First-principles data

When CaGa3N3 (R3m) is calculated with r2SCAN, the net magnetic moment is 0.00 μB per atom.

When Nd₂Ge₂O₇ (Fd-3m) is calculated with r2SCAN (remark: 4f moments left out), the net magnetic moment is 0.00 μB per atom.

We ran r2SCAN on LuB3C (P4/mbm) and found that its net magnetic moment is 0.00 μB per atom.

We ran r2SCAN on SrScInO₄ (Pmc2₁) and found that its net magnetic moment is 0.00 μB per atom.

When Ir3ZnGa4 (P-4n2) is calculated with r2SCAN, the net magnetic moment is 0.00 μB per atom.

When ordered CdSe₀.₈S₀.₂ (P3m1) is calculated with r2SCAN+rVV10, the net magnetic moment is 0.00 μB per atom.

When LiSmBi2 (P4/nmm) is calculated with r2SCAN (remark: 4f moments left out), the net magnetic moment is 0.00 μB per atom.

We ran r2SCANh on Sr₄As₂O (I4/mmm) and found that its net magnetic moment is 0.00 μB per atom.

We ran HSE06 on Na₂BaS₂ (P-3m1) and found that its net magnetic moment is 0.00 μB per atom.

When ZrRhCuSn (F-43m) is calculated with r2SCAN+rVV10, the net magnetic moment is 0.00 μB per atom.

When Ti₅O₄N₃ (C2/m) is calculated with r2SCAN, the net magnetic moment is 0.00 μB per atom.

When KNiGa₄As₂ (R-3m) is calculated with PBEsol, the net magnetic moment is 0.00 μB per atom.

We ran r2SCAN on Mg₂Ta₃In₃Bi₇ (P4/nmm) and found that its net magnetic moment is 0.00 μB per atom.

We ran r2SCAN on PtCu₃Be₄ (I4/mmm) and found that its net magnetic moment is 0.00 μB per atom.

We ran r2SCAN+rVV10 on MgGa₂Te₂Se₂ (R-3m) and found that its net magnetic moment is 0.00 μB per atom.

We ran r2SCAN on Mg₃Ge₂ (R-3c) and found that its net magnetic moment is 0.00 μB per atom.

When InMoO3 (R-3) is calculated with r2SCAN+U, the net magnetic moment is 0.00 μB per atom.

When ordered Mg₀.₅Zn₀.₅Sb₂ (P4₁) is calculated with r2SCAN, the net magnetic moment is 0.00 μB per atom.

When Pd2InSn (Fm-3m) is calculated with r2SCAN, the net magnetic moment is 0.00 μB per atom.

When Cs₆CdIn₆Sn₆ (R-3) is calculated with r2SCAN, the net magnetic moment is 0.00 μB per atom.

When Cs₄Mg₃Br₂Cl₈ (Cmce) is calculated with r2SCAN, the net magnetic moment is 0.00 μB per atom.

We ran r2SCAN+rVV10 on ScOI (I4/m) and found that its net magnetic moment is 0.00 μB per atom.

We ran r2SCAN on AlSi₃₁C₂₈N₄ (P-43m) and found that its net magnetic moment is 0.00 μB per atom.

We ran r2SCAN on Al₂WN₄ (I-42d) and found that its net magnetic moment is 0.00 μB per atom.